First-principles data

LaMnSi₂ (Cmcm) / BLYP (remark: doubtful: it includes the strain energy of another functional's geometry) / energy of formation: -0.43 eV per atom